Calculated properties

- Fe$_{3}$NiIr$_{2}$ (Cmmm, No. 65): HSE06 theoretical bandgap energy 0.00 eV